Simulation summary

1. hexagonal UIrSn intermetallic (No. 189): HSE06 density of states within about 0.2 eV of the Fermi energy 0.228 states/eV per atom, spin polarisation in the vicinity of the Fermi level 35.03 %, maximum site-projected spin moment 1.977 μB
2. LuCd intermetallic, (110)-oriented film, ca. 13 Å thick, outermost cadmium exchanged for mercury: MS1 density of states within about 0.2 eV of the Fermi energy 0.630 states/eV per atom
3. hexagonal lanthanum nickel silicide LaNi$_{3}$Si$_{2}$(10$\bar{1}$0) surface (No. 194), 6.8 Å thick film: PBEsol density of states within about 0.2 eV of the Fermi energy 0.616 states/eV per atom
4. CaVB4 (P6/mmm), (11-20) surface, 9.1 Å film: BEEF-vdW density of states within about 0.2 eV of the Fermi energy 0.355 states/eV per atom
5. monoclinic Y$_{6}$CSe$_{3}$S$_{2}$(0 1 0) surface (No. 12), 5.8 Å thick film: BEEF-vdW density of states within about 0.2 eV of the Fermi energy 0.774 states/eV per atom
6. cubic EuHg intermetallic (No. 221): PBEsol+SOC density of states within about 0.2 eV of the Fermi energy 2.070 states/eV per atom, maximum site-projected spin moment 6.518 μB, max. abs. orbital moment on a single atom 0.347 μB
7. rhombohedral YRh$_{2}$PdGa$_{4}$ intermetallic (No. 166): WC density of states within about 0.2 eV of the Fermi energy 0.447 states/eV per atom
8. V3Cu (Cmmm), (010) surface, 3.9 Å film: PBEsol density of states within about 0.2 eV of the Fermi energy 1.280 states/eV per atom
9. Ca2Pd2Cu (Fdd2), (100) surface, 4.8 Å film: HSE06 density of states within about 0.2 eV of the Fermi energy 0.240 states/eV per atom
10. Na2IrO4 (C2/m), (001) surface, 5.2 Å film: PBEsol density of states within about 0.2 eV of the Fermi energy 0.644 states/eV per atom, spin polarisation in the vicinity of the Fermi level 96.29 %, maximum site-projected spin moment 0.450 μB
11. monoclinic LaAg$_{5}$Zn$_{7}$ intermetallic (No. 5), (1 0 0) surface plane, 13.7 Å thick film: SG4 density of states within about 0.2 eV of the Fermi energy 0.491 states/eV per atom
12. Y5CuIn4 (P4/mmm), (110) surface, 9.9 Å film: WC density of states within about 0.2 eV of the Fermi energy 0.804 states/eV per atom